formula; space group; case; theory; remark; E_f [eV]
Si₃C; P3m1; neutral Si vacancy (site 8 of 9), supercell size: 36 atoms, chemical potential limit: C-rich; DFT (LDA); doubtful: it includes the strain energy of another functional's geometry; 0.20